Cu4Ni5Ir (#123) | PBEsol+DMFT | largest lasting magnetic moment of any d shell in the paramagnetic regime 0.320 μ_B | largest unscreened (instantaneous) d-shell local moment 1.028 μ_B | effective mass enhancement 1.782
Li7Nb (#225) | WC | mean atomic volume 18.0 Å^3/atom